First-principles data

Compound  Space group  Case  Method  Remark  Result
Heusler Cu2HfAl  Fm-3m  (211) surface  r²SCAN  -  WF 3.95 eV
NiAuBi3  P21/m  -  GGA-PBEsol  -  modulus of rigidity 18 GPa; Young's modulus of elasticity 49 GPa
(H3O)4HfRuF12  P-1  -  r2SCAN+rVV10  -  formation energy -1.92 eV/atom
Al2CTe  I-42d  -  r²SCAN  -  bulk elastic modulus 96 GPa
La3GaSi3  Imm2  -  r²SCAN  -  volume 24.5 Å3/atom
Pb2AuI7  P-1  -  r2SCAN+rVV10  -  bulk elastic modulus 18 GPa
Ta24W7Ge  Fm-3m  Ge as a dilute alloying solute  r²SCAN  with the Ge on Ta  enthalpy of solution of the dopant -0.42 eV; enthalpy of solution of the dopant at saturation 0.86 eV; ΔV per solute atom -2.8 Å³
Sc2GeS  R-3m  -  r²SCAN  -  crystal density 4.15 g/cc; decomposition energy (negative if stable) 24 meV/atom; cohesive energy Ec 5.24 eV/atom; electronic DOS g(EF) 0.20 per eV per atom
Zr3Te2S4  P-3m1  -  r²SCAN  -  formation energy -1.52 eV/atom
CdPbSbAs  Cc  -  HSE  -  calculated VBM–CBM gap 0.00 eV
ZrNb2C2  P-3m1  -  r²SCAN  -  net magnetization 0.00 μB per atom
Nd5Ni2Sb  I4/mcm  -  r²SCAN  -  formation energy -0.50 eV/atom